Calculated properties

Zr3Mn4Ge4 (Immm); r2SCAN; α<sub>V</sub>/3 at 300 K (r2SCAN, full QHA) 11.5 ppm/°C; r²SCAN fraction of the positive part of CTE(300 K) compensated by modes with γ<sub>i</sub> < 0 0.00 %